Calculated properties

HSE06 predicts that a loellingite FeAs$_2$(101) slab (terminated by As over Fe, from the bulk band edges) has an ionization energy of 5.10 eV.